{"formula": "CaTl2Si2", "sg": "P4mm", "case": "biaxially strained by -1% in the (110) plane", "xc": "GGA-PBEsol", "remark": "doubtful", "density of electronic states g(E) within roughly 0.2 eV on either side of the Fermi level [states/eV per atom]": 0.241}
{"formula": "Hg4Cr2As3I3", "sg": "Pm", "case": "biaxially strained by +0.75% in the (100) plane", "xc": "DFT-LDA", "density of electronic states g(E) within roughly 0.4 eV on either side of the Fermi level [states/eV per atom]": 0.240, "spin polarisation of the electronic states near the Fermi level [%]": 70.45, "largest on-site spin moment [Bohr magnetons]": 4.250}
{"formula": "PbTaNb2O6", "sg": "Amm2", "xc": "DFT-LDA", "formation energy [eV atom⁻¹]": -2.3}
{"formula": "HfNiSi", "sg": "F-43m", "case": "+0.75% uniaxial strain along [001]", "xc": "GGA-PBEsol", "lowest zone-center optical phonon frequency (negative if imaginary) [cm⁻¹]": 244.8}
{"formula": "Zn2NCl", "sg": "P3m1", "xc": "PBE+D3(BJ)", "remark": "doubtful", "elastic stiffness coefficient c44 [GPa]": 6.42, "Poisson's ratio (Hill)": 0.345}
{"formula": "CsRbSnF6", "sg": "P3m1", "xc": "HSE06 hybrid DFT", "computed min. direct gap [eV]": 7.846}
{"formula": "Zr2S3Se", "case": "nanosheet", "xc": "GGA-PBEsol", "VBM depth below vacuum [eV]": 6.0}
{"formula": "MoTiN2", "sg": "P-6m2", "xc": "DFT-LDA", "density of electronic states g(E) within roughly 0.2 eV on either side of the Fermi level [states/eV per atom]": 0.610, "mean Fermi velocity ⟨v_F⟩ [10⁵ m/s]": 2.577}
{"formula": "SrPbZr2O6", "sg": "Pmm2", "case": "on the lattice of CaPbZr2O6", "xc": "GGA-PBE", "computed energy gap [eV]": 3.4}
{"formula": "NaNbS2", "sg": "P63/mmc", "xc": "GGA-PBE", "lowest zone-center optical phonon frequency (negative if imaginary) [cm⁻¹]": 51.90}
{"formula": "Fe2Ru3Ni3", "sg": "Pmmm", "case": "uniaxial [010] strain of +2.4%, laterally clamped", "xc": "GGA-PBEsol", "density of electronic states g(E) within roughly 0.2 eV on either side of the Fermi level [states/eV per atom]": 1.114, "spin polarisation of the electronic states near the Fermi level [%]": 2.63, "largest on-site spin moment [Bohr magnetons]": 2.427, "total energy per atom referenced to zero strain [meV/atom]": 7.809, "uniaxial normal stress (compression negative) [GPa]": 8.555}
{"formula": "ScGaO3", "sg": "R32", "case": "R32 order with 12% unlike pairs", "xc": "MACE-MPA-0 (machine-learned potential)", "average volume per atom [Å³ per atom]": 11}
{"formula": "HfVS4", "sg": "P-3m1", "case": "biaxially strained by +2% in the (0001) plane", "xc": "PW91", "magnetic moment [μB/atom]": 0.2}
{"formula": "TaGe", "sg": "P63/mmc", "xc": "PW91", "density of electronic states g(E) within roughly 0.2 eV on either side of the Fermi level [states/eV per atom]": 0.784, "mean Fermi velocity ⟨v_F⟩ [10⁵ m/s]": 4.329}
{"formula": "GeZnO2", "sg": "Pmc21", "xc": "r2SCAN+rVV10", "remark": "doubtful", "electron effective mass m* [mₑ]": 0.76}
{"formula": "NiHfO3", "sg": "R3c", "case": "same cell size and shape as NiTiO3", "xc": "HSE06 hybrid DFT", "computed min. direct gap [eV]": 5.310, "largest on-site spin moment [Bohr magnetons]": 1.641}
{"formula": "InAlGa2S6", "sg": "Cm", "case": "[010] axis strained uniaxially by -0.75%", "xc": "PET-OMat-S (machine-learned potential)", "average volume per atom [Å³ per atom]": 21}
{"formula": "Si", "sg": "C2/m", "case": "[100] axis strained uniaxially by +2.4%", "xc": "GGA-PBE", "computed min. direct gap [eV]": 0.577, "measured": "unstrained Si (phase not stated): smallest direct gap 3.4 eV (4.2 K, at the Γ point)"}
{"formula": "ScLuAl2S6", "sg": "P21/c", "xc": "HSE06 hybrid DFT", "computed energy gap [eV]": 1.9}
{"formula": "Mg2CdZn5Se8", "sg": "R3m", "xc": "PET-OMat-S (machine-learned potential)", "average volume per atom [Å³ per atom]": 25}
{"formula": "TiSn3O8", "sg": "P2", "xc": "GGA-PBEsol", "remark": "doubtful", "hole effective mass m_h* harmonically averaged over directions [mₑ]": 3.096}
{"formula": "CsBMo2O8", "sg": "P-3m1", "xc": "GGA-PBEsol", "formation energy [eV atom⁻¹]": -1.9}
{"formula": "C", "case": "sheet", "xc": "HSE06 hybrid DFT", "remark": "doubtful", "work function φ [eV]": 4.3}
{"formula": "GaInO3", "sg": "R3c", "xc": "GGA-PBEsol", "lowest zone-center optical phonon frequency (negative if imaginary) [cm⁻¹]": 133.7, "⟨ε_∞⟩": 4.784}